| compound | symmetry | system | theory | result |
|---|---|---|---|---|
| CSe | Pnma | P = 1.5 GPa | DD-r2SCANH | calculated Eg (direct) 3.397 eV |
| Ti2AlC | R3m | - | OFR2 | E_f -0.8 eV atom⁻¹ |